First-principles data

| Formula | Space group | Case | Method | Result |
|---|---|---|---|---|
| monoclinic LaPN2 | C2/c | at 300 K | r²SCAN | a-axis lattice thermal conductivity 5.2 W/(m·K); κ_L along b 4.2 W/(m·K); lattice thermal conductivity along the c axis 6.0 W/(m·K) |
| CaTe2O5 | P21/c | at 300 K | r²SCAN | a-axis lattice thermal conductivity of a single 100 nm grain 1.2 W/(m·K); grain-interior phonon thermal conductivity parallel to b at 100 nm grain size 0.95 W/(m·K); lattice thermal conductivity along the c axis within a single 100 nm grain 1.4 W/(m·K) |